Calculated properties

hexagonal ordered Si0.5Ge0.5 (#186) was studied in DFT (PBEsol), where its volume equals 21.2 Å³ per atom.
orthorhombic Ni6Fe5Mn (#65) was studied in SevenNet-0 (machine-learned potential), where its energy of formation equals -0.01 eV per atom.
tetragonal In2AgLiSe4 (#82) (biaxially strained by +1% in the (100) plane) was studied in AM05, where its mean electron mass equals 0.13 electron masses.
rhombohedral AlB4NP4 (#160) (pressure: 5 GPa) was studied in GFN1-xTB (tight binding), where its density of states within about 0.2 eV of the Fermi level equals 0.090 states/eV per atom.
Within r2SCAN meta-GGA, SrYKSe3 (Cmcm) (remark: doubtful: the cell may not be fully relaxed) is found to have a density of 2.297 g/cm³ and a lattice constant b of 25.08 Å.
orthorhombic AlTiS3 (#62) was studied in HSE06 hybrid DFT, where its net moment equals 0.20 μB per atom.
orthorhombic AgCuPd6Ca8 (#42) (biaxially strained by -1.5% in the (100) plane) was studied in r2SCAN meta-GGA, where its computed band gap equals 0.00 eV.
Within rSCAN, rhombohedral B5AlN4P2 (#146) (biaxially strained by +0.5% in the (0001) plane) is found to have a computed smallest direct gap of 2.911 eV.
Within r2SCAN meta-GGA, Pd5Si2 (C2/c) is found to have a density of states within about 0.4 eV of the Fermi level of 0.308 states/eV per atom.
Within optB86b-vdW, NiAs-type TiTe (P63/mmc) is found to have a computed band gap of 0.00 eV.
chalcopyrite copper aluminum diselenide (ε_[001] = +0.5%, uniaxial) was studied in SCAN, where its computed band gap equals 1.47 eV. In experiments on unstrained CuAlSe2 (I-42d), the band gap is 2.72 eV (298 K, direct).
tetragonal HfTe (#129) (under biaxial strain of +3.6% in the (001) plane, other dimensions fixed) was studied in rVV10 (remark: doubtful), where its mean Fermi velocity equals 2.676 10⁵ m/s.